First-principles data

| Compound | Symmetry | Case | Theory | Remark | Result |
|---|---|---|---|---|---|
| Cs<sub>2</sub>Li<sub>2</sub>TiO<sub>4</sub> | P-1 | Va<sub>O</sub><sup>0</sup> defect (site 3 of 4), periodic cell with 36 atoms | DD-r²SCANH | doubtful | calculated widest gap near the Fermi level 3.413 eV |
| Y3NiIn2Ga3 | P31m | - | r2SCAN | - | lattice constant a 7.139 Å; lattice constant c 4.315 Å |
| CaY<sub>2</sub>O<sub>4</sub> | Fd-3m | vanadium on the Y site, 1 out of 16 | HSE06 | doubtful | calculated widest gap near the Fermi level 3.361 eV |
| Mg<sub>2</sub>Mo<sub>3</sub>O<sub>8</sub> | P6<sub>3</sub>mc | - | r²SCAN+D3(BJ)-ATM | doubtful: this method may have relaxed the cell to another structure than the given one | formation energy -2.39 eV per atom |
| Pb3Se2Te | P-3m1 | (11-20) surface, 8.8 Å film | HSE06 | - | surface energy 0.24 J/m² |
| Hf<sub>2</sub>CrN<sub>3</sub> | P-3m1 | Al<sub>Cr</sub> defect, 1 out of 8 | HISS | - | net spin moment of the cell 14.56 μB; largest spin moment on one atom 2.409 μB |
| MgLaY | I4mm | Cd<sub>Mg</sub> defect, 1 out of 9 | optB88-vdW | - | density of states within about 0.4 eV of the Fermi level 1.209 states/eV per atom |
| WTiC<sub>2</sub> | Pmm2 | Zr<sub>Ti</sub> defect, 1 out of 8 | PBEsol | - | substitution energy 0.30 eV |
| MnFe<sub>3</sub>PtNi<sub>3</sub> | Imm2 | (100) slab, film 8.9 angstroms in thickness | HISS | - | work function 4.13 eV |
| In<sub>6</sub>P<sub>2</sub>AsSb<sub>3</sub> | Pm | Va<sub>Sb</sub><sup>0</sup> defect (site 3 of 3), periodic cell with 24 atoms | r2SCAN | - | mean outward shift of the defect site's first shell of neighbours -0.171 Å; largest shift of a host atom 0.672 Å |
| MgLa<sub>3</sub>Al<sub>2</sub> | P-3m1 | Va<sub>La</sub><sup>0</sup> defect (next to 4 Al and 4 Mg), 48-atom cell, chemical potentials of the pure elements | HSE06 | doubtful: it includes the strain energy of another functional's geometry | formation energy 1.60 eV |
| tetragonal Heusler MnRh<sub>2</sub>Sb | - | (100) slab, film 6.1 angstroms in thickness | PBEsol+DMFT | - | largest lasting moment of a d shell in the paramagnet 4.097 μB; largest instantaneous moment of a d shell 4.165 μB |
| copper zinc tin sulfide | I-42m | Se<sub>Sn</sub> defect, 1 out of 4 | HSE06 | doubtful: it includes the strain energy of another functional's geometry | substitution energy 3.49 eV |
| CaPt<sub>3</sub>Si | I4mm | (100) slab, film 8.0 angstroms in thickness | r²SCAN+SOC | - | calculated band gap 0.00 eV |
| NbRuP | Pnma | (001) slab, film 14.3 angstroms in thickness | PBEsol | - | surface energy 2.96 J/m² |
| Cs<sub>2</sub>GeBrCl<sub>4</sub>I | I4mm | - | r2SCAN | - | elastic constant C33 13.18 GPa; elastic constant C44 8.06 GPa; energy of mixing from Cs2GeCl5I and Cs2GeBr5I in the I4mm structure 0.445 meV/atom; Poisson's ratio (Hill average) 0.268; longitudinal speed of sound in a polycrystal 2.311 km/s; transverse speed of sound in a polycrystal 1.302 km/s |
| Ti<sub>4</sub>AlSnC<sub>2</sub> | P-6m2 | Va<sub>Al</sub><sup>0</sup> defect, periodic cell with 32 atoms | OFR2 | - | density of states within about 0.4 eV of the Fermi level 0.529 states/eV per atom |
| Pd<sub>3</sub>Zn<sub>2</sub>O<sub>8</sub> | C2/m | Zn<sub>Pd</sub><sup>0</sup> defect (site 1 of 2), 26-atom cell, chemical potentials of the pure elements | r²SCAN+rVV10 | - | formation energy -0.19 eV |
| BaMgZnGa2 | I-4m2 | - | PBEsol | - | density of states within about 0.4 eV of the Fermi level 0.490 states/eV per atom; shear modulus (Hill average) 31.74 GPa; Young's modulus (Hill average) 77.83 GPa; elastic constant C11 90.41 GPa; elastic constant C12 19.15 GPa; elastic constant C13 32.31 GPa |
| Ta<sub>2</sub>Nb<sub>4</sub>As<sub>3</sub>P<sub>3</sub> | P1 | - | r²SCAN+SOC | - | density of states within about 0.4 eV of the Fermi level 0.210 states/eV per atom |
| HfIn<sub>2</sub> | I4<sub>1</sub>/amd | - | PBEsol | - | lowest optical phonon at the zone centre (negative if imaginary) 50.81 cm⁻¹ |
| CsNaHgF<sub>6</sub> | P312 | (11-20) slab, film 5.9 angstroms in thickness | LDA | doubtful: it includes the strain energy of another functional's geometry | surface energy 0.42 J/m² |
| HfCoAs | Pnma | - | HSE06 | - | calculated band gap 0.00 eV |
| ScZrTiAl | P4/nmm | - | HISS | - | density of states within about 0.4 eV of the Fermi level 0.691 states/eV per atom |